Calculated properties

Formula	Symmetry	Method	Remark	Result
A15 AuZr₃	Pm3̄n	r2SCAN	metallic, and in good metals electrons carry most of the heat	electronic thermal conductivity by Wiedemann Franz at 300 K 14 W/(m K); bulk over shear modulus 2.24; longitudinal sound speed 4.61 km/s; transverse sound speed 2.44 km/s; mean sound speed 2.72 km/s; Debye temperature 295 K; minimum lattice thermal conductivity 0.70 W/(m K)
In₄Au₂Yb	P2₁/m	r2SCAN	-	unscreened plasma energy of free electrons 4.29 eV; least unscreened plasma energy over polarisations 3.43 eV; lowest plasmon 11.99 eV; plasmonic quality −ε1/ε2 at 633 nm 0.25; sunlight absorbed by an opaque piece 34 %; daylight through a 10 nm film 15 %
AlPdBa	P4/nmm	r²SCAN+rVV10	-	unscreened plasma energy of free electrons 4.32 eV; least unscreened plasma energy over polarisations 1.81 eV; lowest plasmon 7.11 eV; plasmonic quality −ε1/ε2 at 633 nm 0.75; sunlight absorbed by an opaque piece 34 %; daylight through a 10 nm film 38 %
InMn₈Ti₃	Cm	r2SCAN	-	log moment slope with log volume 1.57; hydrostatic bulk modulus 71.9 GPa
edgarbaileyite (Hg₆Si₂O₇)	-	r2SCAN	-	nearest neighbours (Si–O) 1.62 Å; nearest neighbours (Hg–O) 2.13 Å
Ba3Lu2O5F2	I4/mmm	r2SCAN	-	mean electron effective mass 0.56 m_e
FeCo4	C2/m	r2SCAN	-	plasma frequency 7.46 eV; rms Fermi velocity 5.52 ×10⁵ m/s; resistivity times mean free path 6.48 ×10⁻¹⁶ Ω m²; lowest plasma frequency 7.20 eV; highest plasma frequency 7.87 eV; resistivity times mean free path along best axis 5.56 ×10⁻¹⁶ Ω m²
dimanganese phosphide	P4/nmm	r2SCAN	-	net magnetic moment 0.0 μB/atom
Bi₄In₃Ca	C2/m	r²SCAN+rVV10	-	absorption of a small sphere in water (400 to 700 nm) 9.5 μm²/μm³; absorption of a small sphere in water (700 to 1350 nm) 2.6 μm²/μm³
CuNiMn₂N	P4/mmm	r2SCAN	-	colour CIELAB (L*) 74; colour CIELAB (a*) -6; colour CIELAB (b*) 0.00; colour CIELAB (C*) 6
Mo3B2	Immm	r2SCAN	-	plasma frequency 4.79 eV; rms Fermi velocity 4.57 ×10⁵ m/s; resistivity times mean free path 10.5 ×10⁻¹⁶ Ω m²; lowest plasma frequency 4.21 eV; highest plasma frequency 5.35 eV; resistivity times mean free path along best axis 8.41 ×10⁻¹⁶ Ω m²
Mg6ZnGa2	C2/m	r2SCAN	-	states at the Fermi level 0.35 per eV per atom
Mg5PdPt4	P4/mmm	r2SCAN	-	colour CIELAB (L*) 83; colour CIELAB (a*) 3; colour CIELAB (b*) 1; colour CIELAB (C*) 3
Pd₈YP₂	C2/m	r2SCAN	-	reflectance (450 nm) 55 %; reflectance (550 nm) 57 %; reflectance (633 nm) 62 %; reflectance (650 nm) 62 %
C₅H₇N₅O₂S	P2₁/c	r²SCAN+rVV10	-	nearest neighbours (C–H) 1.08 Å; nearest neighbours (N–N) 1.12 Å; nearest neighbours (C–N) 1.31 Å; nearest neighbours (O–S) 1.42 Å
BiSr₄AsI₂	P2/m	r²SCAN+rVV10	-	nearest neighbours (Sr–As) 3.10 Å; nearest neighbours (Sr–Bi) 3.23 Å; nearest neighbours (Sr–I) 3.51 Å
BiBa₃N₂	Cmcm	r²SCAN+rVV10	-	formation energy -0.9 eV/atom
NiRuZnGe	Pmmm	HSE06	-	calculated band gap 0.0 eV
Co₂Zr	P6₃/mmc	r2SCAN	-	site moments (Zr) -0.36 μB
InTiHf₂B	P4/mmm	r2SCAN	-	nearest neighbours (Ti–B) 2.18 Å; nearest neighbours (Hf–B) 2.29 Å; nearest neighbours (Hf–In) 3.16 Å
GaRh₂Mg₄Si	P6̄m2	r2SCAN	-	interband ε2 (3 eV) 9.5; interband ε2 (5 eV) 5.8
Tb₅Si₃C	P6₃/mcm	r2SCAN	-	mean Bader charge (Tb) 1.52 e; mean Bader charge (Si) -1.87 e; mean Bader charge (C) -1.98 e
C₃H₅NO₂SZn	P2₁2₁2₁	r²SCAN+rVV10	-	calculated least direct gap slope with log volume -0.81 eV; hydrostatic bulk modulus 24.1 GPa
La3RuAu	Pnma	r2SCAN	-	states at the Fermi level per eV per atom of its element (La 5d) 0.73; states at the Fermi level per eV per atom of its element (La 4f) 0.077; states at the Fermi level per eV per atom of its element (Ru 4d) 0.19; states at the Fermi level per eV per atom of its element (Au 5d) 0.046
Al₃CoEr₂	P6₃/mmc	r2SCAN	-	mean Bader basin volume (Er) 16.8 Å³; mean Bader basin volume (Co) 21.5 Å³; mean Bader basin volume (Al) 18.2 Å³
PtS2Cl8	P21/c	r²SCAN+rVV10 shifted to the HSE06 gap	-	refractive index at long wavelengths 2.20; electronic permittivity 4.83; refractive index at 589 nm 2.36; birefringence at long wavelengths 0.165; birefringence at 589 nm 0.124; Abbe number 8.1
Ni₂La₂GeP	P6̄m2	r2SCAN	-	interband ε2 (0.5 eV) 43; interband ε2 (0.75 eV) 39; interband ε2 (1 eV) 35; interband ε2 (1.25 eV) 17; interband ε2 (1.5 eV) 15; interband ε2 (2 eV) 15
Ni₆Y₁₂Si	Im3̄	r2SCAN	-	net magnetic moment 0.1 μB/atom
BaPb2Te3	Immm	r²SCAN+rVV10	-	electron mass (along b) 0.072 m_e; electron mass (along a) 0.72 m_e; electron mass (along c) 2.1 m_e
TiTl₂NaCl₆	P1̄	r²SCAN+U+rVV10	-	energy above hull 0.0 meV/atom; density 4.48 g/cm³; formation energy with spin-orbit coupling -1.636 eV/atom
Sr2CrN3	Cmcm	r2SCAN	-	states at the Fermi level per eV per atom of its element (Sr 4d) 0.17; states at the Fermi level per eV per atom of its element (Cr 3d) 1.04; states at the Fermi level per eV per atom of its element (N 2p) 0.17
CeAsO4	P21/c	r²SCAN+U	-	net magnetic moment 0.2 μB/atom